Simulation summary

Ta2Nb2Ru (space group I4/mmm) was studied in HSE06 (remark: doubtful: it includes the strain energy of another functional's geometry), where its E_form equals -0.33 eV per atom.
Within OFR2, neutral interstitial Y in Y3ZrO (space group Pm-3m) (40-atom supercell, referenced to the pure elements) (remark: doubtful: it includes the strain energy of another functional's geometry) is found to have a defect formation energy of 3.56 eV.
Rb2TiF5 (space group P4/mmm) was studied in LDA, where its N(E) within ~0.4 eV of E_F equals 0.398 states/eV per atom, its near-E_F spin polarization equals 95.24 % and its maximum atom-resolved spin moment equals 0.867 Bohr magnetons.
Within r2SCAN, In on the Al site (10-fold site) in Hf2TiRh2NiAl3 (space group Amm2) (sublattice concentration 1/9) is found to have a N(E) within ~0.4 eV of E_F of 0.452 states/eV per atom.